First-principles data

Boltzmann equation in PET-MAD, on a structure that the potential relaxed and DFT didn't gives BaSn5S6 [P21] (temperature: 300) a mode-averaged relative phonon linewidth ⟨Γ/ω⟩ (MLFF + BTE, 300 K) of 9.96 %.